Q: What does HSE06 give for a Cu_{i}[0] center in Y5AgCu2 intermetallic [No. 140] (supercell size: 32 atoms)?
A: The electronic DOS in a window of about ±0.4 eV centered on the Fermi energy is 0.871 states/eV per atom.

Task: estimate the HSE06 result for the (10-10) face of MoCo5 intermetallic [No. 189] (3.8 Å thick film) (remark: doubtful: it includes the strain energy of another functional's geometry).
Answer: γ_surf 1.63 J/m^2

Q: What does LDA give for a Sn_{Ir} center in sodium magnesium iridium hydride NaMgIrH6 [No. 216] (1-in-4 replacement) (remark: doubtful: it includes the strain energy of another functional's geometry)?
A: The substitutional energy is 6.48 eV.

Q: What does r²SCAN+D3(BJ) give for a V_{Rh}[0] center (12-fold site) in yttrium rhodium tin silicide Y3Rh9Sn3Si2 [No. 189] (34-atom simulation cell, with respect to the elemental phases)?
A: The energy of formation is 2.45 eV.

Q: What does optB88-vdW give for CaBiSbO4 [C2/m]?
A: The effective mass of electrons is 0.68 m_e.

Q: What does r²SCAN+D3(BJ) give for a Lu_{Sc} center in Heusler ScCu2Ga (1-in-8 replacement)?
A: The electronic DOS in a window of about ±0.4 eV centered on the Fermi energy is 0.320 states/eV per atom.

Q: What does vdW-DF-C09 give for a (110)-oriented film of Cr3Pd2 intermetallic (~8 Å thick)?
A: The computed bandgap energy is 0.00 eV.

Q: What does r²SCAN give for the indium bismuth selenide In2BiSe4 [No. 74]?
A: The computed bandgap energy is 0.00 eV.

Task: estimate the r²SCAN result for a neutral Ga vacancy (site 1 of 4) in Ga4Al2NP5 [P3m1] (36-atom cell).
Answer: largest single-site spin moment (m_max) 0.407 Bohr magnetons

Q: What does r²SCAN+rVV10 give for LaY5Ir2O14 [C2/m] (remark: doubtful: it includes the strain energy of another functional's geometry)?
A: The La3IrO7–Y3IrO7 mixing energy (Cmcm endmembers as reference) is -16.04 meV atom⁻¹.

Q: What does r²SCAN give for a neutral Pb-on-Zr antisite (7-fold site) in Zr5Pb3As [P63/mcm] (36-atom cell, from the pure elements)?
A: The energy of formation is 3.10 eV.

Q: What does SCAN give for a Mn_{Rh} center in calcium silver rhodium hydride CaAgRhH6 [No. 216] (1-in-4 replacement) (remark: doubtful: it includes the strain energy of another functional's geometry)?
A: The substitutional energy is 2.42 eV.

Task: estimate the PET-MAD-S 1.6 (machine-learned potential) result for the (111) face of AuGa2 intermetallic [No. 225] (3.5 Å thick film).
Answer: γ_surf 0.67 J/m^2

Task: estimate the HSE06 result for a P_{S}[0] center in Y8As3PS3 [No. 166] (30-atom simulation cell, with respect to the elemental phases) (remark: doubtful: it includes the strain energy of another functional's geometry).
Answer: energy of formation 0.66 eV

Q: What does PBEsol give for the magnesium zinc cadmium oxide MgZn2CdO4 [No. 47]?
A: The transverse elastic wave velocity in the polycrystal is 3.295 km s⁻¹ and the θ_D from the mean sound velocity is 500.7 K.

Q: What does HSE03 give for chalcopyrite CdSnAs2 [No. 122]?
A: The computed HOMO-LUMO gap is 0.092 eV.